First-principles data

the aqueous equilibrium C5H10NO2⁺ ⇌ C5H9NO2 + H⁺, ligand, in any protonation state: L-prolinate
functional: PBE0-D3(BJ)/SMD//B3LYP-D4 with 12 explicit outer waters
remark: the method's mean absolute error on like measurements is 1.6 log units
pKa at 25 °C: -0.3

reaction [WO2(C3H2O4)(OH)(H2O)]⁻(aq) ⇌ [WO2(C3H2O4)(OH)2]²⁻(aq) + H⁺(aq), ligand, in any protonation state: malonate
functional: DLPNO-CCSD(T)/CBS//B3LYP-D4 plus ωB97M-V/SMD solvation with no outer waters and a literature proton hydration energy
remark: the same calculation in ωB97M-V/SMD missed its lab check; the method's mean absolute error on like measurements is 4.4 log units
pKa at 25 °C: 7.1

deprotonation of [VOF(OH)2] to [VO2F(OH)]⁻ and H⁺ in aqueous solution
functional: PBE0-D3(BJ)/SMD//B3LYP-D4 with no outer waters and a literature proton hydration energy
remark: the same calculation in ωB97M-V/SMD missed its lab check; the method's mean absolute error on like measurements is 4.1 log units
pKa at 25 °C: 0.6

dissociation of [Au(NH3)3(H2O)]³⁺ into [Au(NH3)3(OH)]²⁺ and H⁺ in water
functional: DLPNO-CCSD(T)/CBS//B3LYP-D4 plus ωB97M-V/SMD solvation with no outer waters and a literature proton hydration energy
remark: the same calculation in ωB97M-V/SMD missed its lab check; the method's mean absolute error on like measurements is 4.4 log units
pKa at 25 °C: -11.0

aqueous equilibrium [Ni(OH)3(H2O)3]⁻ ⇌ [Ni(OH)4]²⁻ + 2 H2O + H⁺
functional: ωB97M-V/C-PCM//B3LYP-D4 with no outer waters and a literature proton hydration energy
remark: the same calculation in ωB97M-V/SMD missed its lab check
pKa at 25 °C: 19.4

[Fe(C6H5N3)(H2O)5]²⁺(aq) ⇌ [Fe(C6H4N3)(H2O)5]⁺(aq) + H⁺(aq), ligand, in any protonation state: benzotriazole
functional: r2SCAN-D4/SMD//B3LYP-D4 with no outer waters and a literature proton hydration energy
remark: the same calculation in ωB97M-V/SMD missed its lab check; the method's mean absolute error on like measurements is 4.0 log units
pKa at 25 °C: 5.2

ionization equilibrium [Cu(H2PO4)(H2O)4]⁺ ⇌ H⁺ + [Cu(HPO4)(H2O)4] in aqueous media, ligand, in any protonation state: phosphate
functional: r2SCAN-D4/SMD//B3LYP-D4 with 12 explicit outer waters
remark: the same calculation in ωB97M-V/SMD missed its lab check; the method's mean absolute error on like measurements is 2.6 log units
pKa at 25 °C: -2.8

the aqueous equilibrium [AlF2(H2O)4]⁺ ⇌ [AlF2(OH)(H2O)3] + H⁺
functional: ωB97M-V/C-PCM//B3LYP-D4 with no outer waters and a literature proton hydration energy
remark: the same calculation in ωB97M-V/SMD missed its lab check
pKa at 25 °C: 2.8

the aqueous equilibrium [SeO(OH)2] ⇌ [SeO2(OH)]⁻ + H⁺
functional: ωB97M-V/SMD//B3LYP-D4 with 12 explicit outer waters plus a DLPNO-CCSD(T) correction found without them
remark: the same calculation in ωB97M-V/SMD missed its lab check; the method's mean absolute error on like measurements is 1.9 log units
pKa at 25 °C: 2.9

deprotonation of [Cu(C2H3O2)(H2O)] to [Cu(C2H3O2)(OH)]⁻ and H⁺ in aqueous solution, ligand, in any protonation state: acetate
functional: ωB97M-V/SMD//B3LYP-D4 with 12 explicit outer waters
remark: this method missed its lab check; the method's mean absolute error on like measurements is 1.6 log units
pKa at 25 °C: 7.7
standard Gibbs energy of reaction at 25 °C: 43.8 kJ/mol

reaction [Ta(O2)2(OH)2(H2O)]⁻(aq) ⇌ [Ta(O2)2(OH)3]²⁻(aq) + H⁺(aq), ligand, in any protonation state: peroxide
functional: ωB97M-V/C-PCM//B3LYP-D4 with no outer waters and a literature proton hydration energy
remark: the same calculation in ωB97M-V/SMD missed its lab check
pKa at 25 °C: 9.7

reaction [Si(C6H5O2)2(OH)2](aq) ⇌ [Si(C6H4O2)2(OH)]⁻(aq) + H2O + H⁺(aq), ligand, in any protonation state: catecholate
functional: PBE0-D3(BJ)/SMD//B3LYP-D4 with 12 explicit outer waters
remark: the same calculation in ωB97M-V/SMD missed its lab check; the method's mean absolute error on like measurements is 2.2 log units
pKa at 25 °C: -2.9

the aqueous equilibrium [Cu(OH)2(H2O)3] ⇌ [Cu(OH)3(H2O)]⁻ + H2O + H⁺
functional: PBE0-D3(BJ)/SMD//B3LYP-D4 with no outer waters and a literature proton hydration energy
remark: the same calculation in ωB97M-V/SMD missed its lab check; the method's mean absolute error on like measurements is 4.1 log units
pKa at 25 °C: 11.7

[Cd(C2H3N3)(H2O)5]²⁺(aq) ⇌ [Cd(C2H2N3)(H2O)5]⁺(aq) + H⁺(aq), ligand, in any protonation state: 1,2,4-triazole
functional: ωB97M-V/SMD//B3LYP-D4 with 12 explicit outer waters plus a DLPNO-CCSD(T) correction found without them
remark: the same calculation in ωB97M-V/SMD missed its lab check; the method's mean absolute error on like measurements is 1.9 log units
pKa at 25 °C: 7.2

dissociation of [Ru(NH3)4(H2O)2]³⁺ into [Ru(NH3)4(OH)(H2O)]²⁺ and H⁺ in water
functional: ωB97M-V/SMD//B3LYP-D4 with no outer waters and a literature proton hydration energy
remark: this method missed its lab check; the method's mean absolute error on like measurements is 4.1 log units
pKa at 25 °C: -1.8
standard Gibbs energy of reaction at 25 °C: -10.3 kJ/mol

solution equilibrium H2S ⇄ HS⁻ + H⁺ (solvent: water), ligand, in any protonation state: sulfide
functional: DLPNO-CCSD(T)/CBS//B3LYP-D4 plus ωB97M-V/SMD solvation with no outer waters and a literature proton hydration energy
remark: the same calculation in ωB97M-V/SMD missed its lab check; the method's mean absolute error on like measurements is 3.2 log units
pKa at 25 °C: 15.1

[RuF(OH)(H2O)4]²⁺(aq) ⇌ [RuF(OH)2(H2O)3]⁺(aq) + H⁺(aq)
functional: ωB97M-V/C-PCM//B3LYP-D4 with no outer waters and a literature proton hydration energy
remark: the same calculation in ωB97M-V/SMD missed its lab check
pKa at 25 °C: -18.7

ionization equilibrium [In(C2O4)(H2O)4]⁺ ⇌ H⁺ + [In(C2O4)(OH)(H2O)3] in aqueous media, ligand, in any protonation state: oxalate
functional: r2SCAN-D4/SMD//B3LYP-D4 with 12 explicit outer waters
remark: the same calculation in ωB97M-V/SMD missed its lab check; the method's mean absolute error on like measurements is 2.6 log units; a structure keeps a stray imaginary mode
pKa at 25 °C: 4.0

the aqueous equilibrium [Sn(C3H4N2)(H2O)3]²⁺ ⇌ [Sn(C3H4N2)(OH)(H2O)]⁺ + H2O + H⁺, ligand, in any protonation state: imidazole
functional: PBE0-D3(BJ)/SMD//B3LYP-D4 with no outer waters and a literature proton hydration energy
remark: the same calculation in ωB97M-V/SMD missed its lab check; the method's mean absolute error on like measurements is 4.1 log units
pKa at 25 °C: 1.3

solution equilibrium C7H6O3 ⇄ C7H5O3⁻ + H⁺ (solvent: water), ligand, in any protonation state: salicylate
functional: r2SCAN-D4/SMD//B3LYP-D4 with 12 explicit outer waters
remark: the method's mean absolute error on like measurements is 2.0 log units
pKa at 25 °C: 1.5

[Ni(C2H3N3)(H2O)5]²⁺(aq) ⇌ [Ni(C2H2N3)(H2O)5]⁺(aq) + H⁺(aq), ligand, in any protonation state: 1,2,4-triazole
functional: ωB97M-V/C-PCM//B3LYP-D4 with no outer waters and a literature proton hydration energy
remark: the same calculation in ωB97M-V/SMD missed its lab check
pKa at 25 °C: 3.6

aqueous equilibrium C10H18N2O8²⁺ ⇌ C10H17N2O8⁺ + H⁺, ligand, in any protonation state: ethylenediaminetetraacetate
functional: PBE0-D3(BJ)/SMD//B3LYP-D4 with no outer waters and a literature proton hydration energy
remark: the same calculation in ωB97M-V/SMD missed its lab check; the method's mean absolute error on like measurements is 3.8 log units
pKa at 25 °C: -2.5

aqueous equilibrium [Si(C2H3O2)(OH)4]⁻ ⇌ [SiO2(C2H3O2)(OH)]²⁻ + H2O + H⁺, ligand, in any protonation state: acetate
functional: ωB97M-V/C-PCM//B3LYP-D4 with no outer waters and a literature proton hydration energy
remark: the same calculation in ωB97M-V/SMD missed its lab check
pKa at 25 °C: 30.1

the aqueous equilibrium [Si(OH)3(H2O)2]⁺ ⇌ [Si(OH)4] + H2O + H⁺
functional: DLPNO-CCSD(T)/CBS//B3LYP-D4 plus ωB97M-V/SMD solvation with no outer waters and a literature proton hydration energy
remark: the same calculation in ωB97M-V/SMD missed its lab check; the method's mean absolute error on like measurements is 4.4 log units
pKa at 25 °C: -15.7

[Zn(NH2OH)(H2O)5]²⁺(aq) ⇌ [Zn(NH2OH)(OH)(H2O)4]⁺(aq) + H⁺(aq), ligand, in any protonation state: hydroxylamine
functional: PBE0-D3(BJ)/SMD//B3LYP-D4 with 12 explicit outer waters
remark: the same calculation in ωB97M-V/SMD missed its lab check; the method's mean absolute error on like measurements is 2.2 log units
pKa at 25 °C: 5.3

the aqueous equilibrium [Pd(OH)2(H2O)2] ⇌ [Pd(OH)3(H2O)]⁻ + H⁺
functional: ωB97M-V/SMD//B3LYP-D4 with no outer waters and a literature proton hydration energy
remark: this method missed its lab check; the method's mean absolute error on like measurements is 4.1 log units
pKa at 25 °C: 9.0
standard Gibbs energy of reaction at 25 °C: 51.2 kJ/mol

H⁺ release from aqueous [CdCl(H2O)5]⁺ with elimination of H2O to form dissolved [CdCl(OH)(H2O)3]
functional: ωB97M-V/C-PCM//B3LYP-D4 with no outer waters and a literature proton hydration energy
remark: the same calculation in ωB97M-V/SMD missed its lab check
pKa at 25 °C: 9.2

dissociation of [Y(H2O)8]³⁺ into [Y(OH)(H2O)7]²⁺ and H⁺ in water
functional: PBE0-D3(BJ)/SMD//B3LYP-D4 with no outer waters and a literature proton hydration energy
remark: the same calculation in ωB97M-V/SMD missed its lab check; the method's mean absolute error on like measurements is 4.1 log units
pKa at 25 °C: 9.3

the aqueous equilibrium [Fe(C3H4N2)(H2O)5]²⁺ ⇌ [Fe(C3H4N2)(OH)(H2O)4]⁺ + H⁺, ligand, in any protonation state: imidazole
functional: ωB97M-V/C-PCM//B3LYP-D4 with no outer waters and a literature proton hydration energy
remark: the same calculation in ωB97M-V/SMD missed its lab check
pKa at 25 °C: 6.8

ionization equilibrium [WO(OH)2(H2O)3]⁺ ⇌ H⁺ + [WO(OH)3(H2O)2] in aqueous media
functional: ωB97M-V/SMD//B3LYP-D4 with 12 explicit outer waters
remark: this method missed its lab check; the method's mean absolute error on like measurements is 1.6 log units
pKa at 25 °C: 2.3
standard Gibbs energy of reaction at 25 °C: 13.0 kJ/mol

reaction [WO2Cl(OH)2(H2O)]⁻(aq) ⇌ [WO2Cl(OH)3]²⁻(aq) + H⁺(aq)
functional: ωB97M-V/SMD//B3LYP-D4 with no outer waters and a literature proton hydration energy
remark: this method missed its lab check; the method's mean absolute error on like measurements is 4.1 log units
pKa at 25 °C: 9.4
standard Gibbs energy of reaction at 25 °C: 53.4 kJ/mol

reaction [Fe(NH3)2(H2O)4]²⁺ ⇌ [Fe(NH3)2(OH)(H2O)2]⁺ + H2O + H⁺ in aqueous solution
functional: ωB97M-V/C-PCM//B3LYP-D4 with no outer waters and a literature proton hydration energy
remark: the same calculation in ωB97M-V/SMD missed its lab check
pKa at 25 °C: 7.1